InGaZnO₄ (space group No. 10), Ag-for-Ga substitution, Ga and Zn ordered in rows, charge +1, spin 1/2, about Cs symmetry, nucleus: In with 6 O at 2.13 to 2.23 Å, 4.86 Å from the atom with the most spin, mean of 2 alike | HSE06 hybrid DFT (remark: the isotropic part lacks core polarization) | ¹¹⁵In HFC tensor principal value closest to zero: -3.04 MHz | intermediate-magnitude principal value of the ¹¹⁵In hyperfine tensor: -3.84 MHz | largest-magnitude principal value of the ¹¹⁵In hyperfine tensor: -3.97 MHz
bixbyite In₂O₃ (space group No. 206), Mg-for-In substitution, charge 0, spin 1/2, on the In site with 6 O at a mean 2.19 Å, about C2 symmetry, nucleus: In with 6 O at 2.12 to 2.24 Å, 4.45 Å from the atom with the most spin, mean of 2 alike | HSE06 hybrid DFT (remark: a lower, rearranged state exists; the isotropic part lacks core polarization) | ¹¹⁵In HFC tensor principal value closest to zero: -8.20 MHz | intermediate-magnitude principal value of the ¹¹⁵In hyperfine tensor: -8.65 MHz | largest-magnitude principal value of the ¹¹⁵In hyperfine tensor: -8.83 MHz
zinc-blende InP (space group F-43m), interstitial P, charge +2, spin 1/2, about C3v symmetry, nucleus: In with 4 P at 2.53 to 2.75 Å, 5.04 Å from the atom with the most spin, mean of 3 alike | HSE06 hybrid DFT (remark: this charge is never the stable one; the isotropic part lacks core polarization) | ¹¹⁵In HFC tensor principal value closest to zero: 7.91 MHz | intermediate-magnitude principal value of the ¹¹⁵In hyperfine tensor: 8.21 MHz | largest-magnitude principal value of the ¹¹⁵In hyperfine tensor: 15.5 MHz